{"formula": "tetragonal ZnCaBa (110) surface", "sg": "P4/mmm", "case": "8.2 Å thick", "xc": "DFT (r2SCAN)", "remark": "doubtful", "density of states within about 0.2 eV of the Fermi energy [states/eV per atom]": 1.011}
{"formula": "In2PdLa", "case": "(001) slab, with a thickness of about 11 Å", "xc": "HISS", "density of states within about 0.2 eV of the Fermi energy [states/eV per atom]": 0.400}
{"formula": "orthorhombic W2TaB4 (100) surface", "sg": "Immm", "case": "7.7 Å thick", "xc": "TM", "density of states within about 0.2 eV of the Fermi energy [states/eV per atom]": 0.527}
{"formula": "Hf4CuGa", "sg": "P4/mcc", "case": "(101) surface, 4.0 Å film", "xc": "r²SCAN+SOC", "density of states within about 0.2 eV of the Fermi energy [states/eV per atom]": 0.949}
{"formula": "monoclinic Hf5CN4 (110) surface", "sg": "C2/m", "case": "12.1 Å thick", "xc": "DFT (r2SCAN)", "density of states within about 0.2 eV of the Fermi energy [states/eV per atom]": 0.279}
{"formula": "bct Sn", "sg": "I4/mmm", "case": "(001) surface, 21.9 Å film", "xc": "DFT (PBEsol)", "density of states within about 0.2 eV of the Fermi energy [states/eV per atom]": 0.526}
{"formula": "tetragonal Bi2RhY (100) surface", "sg": "P4/nmm", "case": "4.5 Å thick", "xc": "BEEF-vdW", "density of states within about 0.2 eV of the Fermi energy [states/eV per atom]": 0.343}
{"formula": "orthorhombic PtV11 (001) surface", "sg": "Immm", "case": "6.2 Å thick", "xc": "DFT (PBEsol)", "density of states within about 0.2 eV of the Fermi energy [states/eV per atom]": 1.531}
{"formula": "monoclinic RuMoGe4 (100) surface", "sg": "P2_1/m", "case": "18.9 Å thick", "xc": "DFT (r2SCAN)", "density of states within about 0.2 eV of the Fermi energy [states/eV per atom]": 0.349}
{"formula": "trigonal Ti6NO2 (11-20) surface", "sg": "P-31m", "case": "7.7 Å thick", "xc": "DFT (r2SCAN)", "density of states within about 0.2 eV of the Fermi energy [states/eV per atom]": 1.224}
{"formula": "monoclinic NiRu4Si5 (100) surface", "sg": "C2/m", "case": "11.7 Å thick", "xc": "HISS", "density of states within about 0.2 eV of the Fermi energy [states/eV per atom]": 0.248}
{"formula": "YNiGe3", "sg": "Cmmm", "xc": "DFT (r2SCAN)", "density of states within about 0.2 eV of the Fermi energy [states/eV per atom]": 0.263}
{"formula": "MgPtPd4", "sg": "Cmmm", "case": "(100) surface, 7.8 Å film", "xc": "DFT (r2SCAN)", "density of states within about 0.2 eV of the Fermi energy [states/eV per atom]": 1.082}
{"formula": "orthorhombic Al2CuAg2 (010) surface", "sg": "Imm2", "case": "7.5 Å thick", "xc": "hybrid DFT (HSE06)", "density of states within about 0.2 eV of the Fermi energy [states/eV per atom]": 0.343}
{"formula": "Y6AuSe5", "sg": "C2/m", "case": "(010) surface, 18.2 Å film", "xc": "DFT (r2SCAN)", "density of states within about 0.2 eV of the Fermi energy [states/eV per atom]": 0.374}
{"formula": "tetragonal USiSe (100) surface", "sg": "I4/mmm", "case": "5.8 Å thick", "xc": "DFT (LDA)", "density of states within about 0.2 eV of the Fermi energy [states/eV per atom]": 2.336, "spin polarisation of the electronic states near the Fermi level [%]": 76.51, "maximum spin magnetic moment on a single atom [Bohr magnetons]": 1.768}